Computed values

Rb₂NaScCl₆ [No. 225] was studied in G0W0+BSE, where its exciton binding energy (lowest direct state) equals 1.910 eV, its spectral position of the lowest-energy bright exciton equals 6.431 eV, its onset energy of strong light absorption (abs. coeff. 10/μm) equals 6.268 eV, its reflectivity at 589 nm equals 6.383 % and its refractive index at a wavelength of 589 nm equals 1.676.
Ta₂Al₅Co [No. 65] was studied in PBEsol+SOC (remark: not the ground state), where its net magnetization equals 0.29 μB per atom.
Within PET-MAD-S 1.6 (machine-learned potential), LuInV2O8 [I-4m2] is found to have a volume per atom of 12.5 A^3/atom.
Ca₄Si₂Se₇S [No. 6] (+1.6% biaxial strain in the (100) plane) was studied in r2SCAN+D4, where its mean electronic dielectric constant ε∞ equals 5.276 and its isotropically averaged refractive index n(λ → ∞) equals 2.297.
V3Cu [Cmmm] (at 10 GPa) was studied in LDA, where its volume per atom equals 11.6 A^3/atom.
In₃Al₂P₂Sb₃ [No. 160] (+3% uniaxial strain along [1-100]) was studied in PBEsol, where its volume per atom equals 28.8 A^3/atom.
Within HSE06, Y₄RuZn₃ [No. 123] (on the lattice of Y4RuCu3) is found to have a calculated band gap of 0.00 eV.
MoGe [No. 198] was studied in HSE06, where its volume per atom equals 15.1 A^3/atom.